Task: estimate the r²SCAN result for LaIn2 [No. 191].
Answer: bare Drude plasma energy 4.13 eV, lowest principal unscreened plasma frequency 3.79 eV, lowest plasmon excitation energy 12.36 eV, plasmonic quality factor −ε1/ε2 at 633 nm 0.25, solar-weighted absorptance of an optically thick sample 42 % and T_vis of a 10 nm film 27 %

Q: What does r2SCAN+U+rVV10 give for Rb2CuVBr6 [P-3m1]?
A: The μ_Cu is -0.10 μB and the μ_V is 1.92 μB.

Q: What does r²SCAN give for CsKCN2 [No. 8]?
A: The conduction-band effective mass is 0.62 m₀.

Task: estimate the r²SCAN result for Sr2PtIn2 [No. 12].
Answer: mean Bader charge on strontium atoms 1.34 e, mean Bader charge on platinum atoms -1.62 e and mean Bader charge on indium atoms -0.53 e